gaseous WMe3, name: trimethyltungsten
functional: G0W0@ωB97X-D3(BJ)//ωB97X-D3(BJ)
remark: not checked against measurements
binding energy of occupied level 1, counted from the highest, with levels of like energy grouped: 7.3 eV
binding energy of occupied level 2, counted from the highest, with levels of like energy grouped: 7.8 eV
binding energy of occupied level 3, counted from the highest, with levels of like energy grouped: 9.9 eV
binding energy of occupied level 4, counted from the highest, with levels of like energy grouped: 10.2 eV
binding energy of occupied level 5, counted from the highest, with levels of like energy grouped: 11.0 eV
binding energy of occupied level 6, counted from the highest, with levels of like energy grouped: 11.3 eV

gaseous Zn(GeH3)Cl, name: chloro(germyl)zinc
functional: G0W0@ωB97X-D3(BJ)//ωB97X-D3(BJ)
binding energy of occupied level 1, counted from the highest, with levels of like energy grouped: 10.4 eV

gaseous ZnO, name: zinc monoxide
functional: G0W0@ωB97X-D3(BJ)//ωB97X-D3(BJ)
remark: spin-contaminated
binding energy of occupied level 1, counted from the highest, with levels of like energy grouped: 8.8 eV

gaseous nOctSH, name: 1-octanethiol
functional: G0W0@ωB97X-D3(BJ)//ωB97X-D3(BJ)
binding energy of occupied level 1, counted from the highest, with levels of like energy grouped: 9.2 eV
binding energy of occupied level 2, counted from the highest, with levels of like energy grouped: 11.0 eV
binding energy of occupied level 3, counted from the highest, with levels of like energy grouped: 11.4 eV
binding energy of occupied level 4, counted from the highest, with levels of like energy grouped: 11.8 eV
binding energy of occupied level 5, counted from the highest, with levels of like energy grouped: 11.9 eV
binding energy of occupied level 6, counted from the highest, with levels of like energy grouped: 12.2 eV

gaseous TiCp2Me, name: bis(cyclopentadienyl)(methyl)titanium
functional: G0W0@ωB97X-D3(BJ)//ωB97X-D3(BJ)
remark: not checked against measurements
binding energy of occupied level 1, counted from the highest, with levels of like energy grouped: 6.5 eV
binding energy of occupied level 2, counted from the highest, with levels of like energy grouped: 8.5 eV
binding energy of occupied level 3, counted from the highest, with levels of like energy grouped: 8.6 eV
binding energy of occupied level 4, counted from the highest, with levels of like energy grouped: 9.0 eV
binding energy of occupied level 5, counted from the highest, with levels of like energy grouped: 9.0 eV
binding energy of occupied level 6, counted from the highest, with levels of like energy grouped: 9.3 eV

gaseous AlCl3(NMe3), name: trichloro(trimethylamine)aluminium
functional: G0W0@ωB97X-D3(BJ)//ωB97X-D3(BJ)
binding energy of occupied level 1, counted from the highest, with levels of like energy grouped: 11.0 eV

gaseous HfCl3(NiPr2), name: trichloro(diisopropylamido)hafnium
functional: G0W0@ωB97X-D3(BJ)//ωB97X-D3(BJ)
remark: not checked against measurements
binding energy of occupied level 1, counted from the highest, with levels of like energy grouped: 9.1 eV
binding energy of occupied level 2, counted from the highest, with levels of like energy grouped: 11.2 eV
binding energy of occupied level 3, counted from the highest, with levels of like energy grouped: 11.5 eV
binding energy of occupied level 4, counted from the highest, with levels of like energy grouped: 11.8 eV
binding energy of occupied level 5, counted from the highest, with levels of like energy grouped: 11.9 eV
binding energy of occupied level 6, counted from the highest, with levels of like energy grouped: 12.1 eV

gaseous ZnMe(iPr), name: isopropyl(methyl)zinc
functional: G0W0@ωB97X-D3(BJ)//ωB97X-D3(BJ)
binding energy of occupied level 1, counted from the highest, with levels of like energy grouped: 8.8 eV

gaseous TaCl5(thf), name: pentachloro(tetrahydrofuran)tantalum
functional: G0W0@ωB97X-D3(BJ)//ωB97X-D3(BJ)
remark: not checked against measurements
binding energy of occupied level 1, counted from the highest, with levels of like energy grouped: 10.5 eV
binding energy of occupied level 2, counted from the highest, with levels of like energy grouped: 11.1 eV
binding energy of occupied level 3, counted from the highest, with levels of like energy grouped: 11.5 eV
binding energy of occupied level 4, counted from the highest, with levels of like energy grouped: 11.6 eV
binding energy of occupied level 5, counted from the highest, with levels of like energy grouped: 12.5 eV
binding energy of occupied level 6, counted from the highest, with levels of like energy grouped: 13.0 eV

gaseous ZnH(NH2), name: amidohydridozinc
functional: G0W0@ωB97X-D3(BJ)//ωB97X-D3(BJ)
binding energy of occupied level 1, counted from the highest, with levels of like energy grouped: 9.3 eV

gaseous AsI, name: arsenic monoiodide
functional: G0W0@ωB97X-D3(BJ)//ωB97X-D3(BJ)
remark: not checked against measurements
binding energy of occupied level 1, counted from the highest, with levels of like energy grouped: 8.7 eV
binding energy of occupied level 2, counted from the highest, with levels of like energy grouped: 10.3 eV
binding energy of occupied level 3, counted from the highest, with levels of like energy grouped: 11.1 eV
binding energy of occupied level 4, counted from the highest, with levels of like energy grouped: 11.1 eV
binding energy of occupied level 5, counted from the highest, with levels of like energy grouped: 11.7 eV
binding energy of occupied level 6, counted from the highest, with levels of like energy grouped: 17.0 eV

gaseous Pt(MeCp)Me, name: methyl(methylcyclopentadienyl)platinum
functional: G0W0@ωB97X-D3(BJ)//ωB97X-D3(BJ)
remark: not checked against measurements; a ground state's spin is unsure
binding energy of occupied level 1, counted from the highest, with levels of like energy grouped: 7.4 eV
binding energy of occupied level 2, counted from the highest, with levels of like energy grouped: 8.2 eV
binding energy of occupied level 3, counted from the highest, with levels of like energy grouped: 8.6 eV
binding energy of occupied level 4, counted from the highest, with levels of like energy grouped: 9.0 eV
binding energy of occupied level 5, counted from the highest, with levels of like energy grouped: 9.6 eV
binding energy of occupied level 6, counted from the highest, with levels of like energy grouped: 10.0 eV

gaseous ZrCp2Me2, name: bis(cyclopentadienyl)dimethylzirconium
functional: G0W0@ωB97X-D3(BJ)//ωB97X-D3(BJ)
remark: not checked against measurements
binding energy of occupied level 1, counted from the highest, with levels of like energy grouped: 8.7 eV
binding energy of occupied level 2, counted from the highest, with levels of like energy grouped: 9.0 eV
binding energy of occupied level 3, counted from the highest, with levels of like energy grouped: 9.1 eV
binding energy of occupied level 4, counted from the highest, with levels of like energy grouped: 9.4 eV
binding energy of occupied level 5, counted from the highest, with levels of like energy grouped: 12.7 eV
binding energy of occupied level 6, counted from the highest, with levels of like energy grouped: 13.0 eV